DFT results

Compound  Space group  Case  Method  Remark  Result  measured
Ga4Cl7  R-3m  -  r2SCAN  -  direction-averaged hole mass m_h (harmonic mean) 2.764 m0  -
Ga4TeSeS2  -  sheet, +1% biaxial strain in its plane  r2SCAN+D3(BJ)  -  direction-averaged hole mass m_h (harmonic mean) 0.220 m0; energy relative to the unstrained structure 1.755 meV per atom; mean in-plane stress (σ_xx + σ_yy)/2 (negative in compression) 0.944 N/m  -
CdMg3S4  Amm2  -  PW91  -  direction-averaged hole mass m_h (harmonic mean) 0.804 m0  -
HfZrO4  I41/a  +3% biaxial strain in the (001) plane  PBE  doubtful  direction-averaged hole mass m_h (harmonic mean) 1.421 m0  -
Hf2ZrTiS8  P-42m  at 5 GPa  PBE  doubtful  direction-averaged hole mass m_h (harmonic mean) 0.827 m0  -
HgZn3S4  P3m1  -0.75% biaxial strain in the (0001) plane  PBEsol  -  direction-averaged hole mass m_h (harmonic mean) 0.365 m0  -
SnGe5N8  F-43m  +1.6% uniaxial strain along [001], other dimensions held  GLLB-SC  doubtful  direction-averaged hole mass m_h (harmonic mean) 1.014 m0  -
SiGe5N8  Pm  -0.75% uniaxial strain along [001]  mBJ  doubtful  direction-averaged hole mass m_h (harmonic mean) 7.518 m0  -
lanarkite-type lead oxymolybdate  -  -  r2SCAN  -  direction-averaged hole mass m_h (harmonic mean) 2.035 m0  -
SnSi3CGe3  Cm  -  PBE  doubtful: the gap is so narrow that the bands may be inverted  direction-averaged hole mass m_h (harmonic mean) 0.175 m0  -
CaTi2GeO6  Fm-3m  -  PBEsol  doubtful  direction-averaged hole mass m_h (harmonic mean) 1.250 m0  -
wurtzite GaP  P63mc  -1% biaxial strain in the (0001) plane  PBE  -  direction-averaged hole mass m_h (harmonic mean) 0.250 m0; energy relative to the unstrained structure 2.485 meV per atom; mean in-plane normal stress in the tension-positive convention -1.945 GPa  unstrained GaP (sphalerite, F-43m): hole mass = 0.67 m_e
Ba2WTeO8  I-4  -  PBEsol  doubtful  direction-averaged hole mass m_h (harmonic mean) 3.340 m0  -
rutile (titanium(IV) oxide)  -  -1.5% biaxial strain in the (001) plane  r2SCAN  -  direction-averaged hole mass m_h (harmonic mean) 1.973 m0; energy relative to the unstrained structure 5.803 meV per atom; mean in-plane normal stress in the tension-positive convention -6.082 GPa  unstrained TiO2 (anatase, I41/amd): hole mass = 0.8 m_e (298 K)
dizinc stannate  Pbam  -  PBEsol  doubtful  direction-averaged hole mass m_h (harmonic mean) 2.465 m0  -
cotunnite (plumbous chloride)  Pnma  -  PBE  -  direction-averaged hole mass m_h (harmonic mean) 2.421 m0  -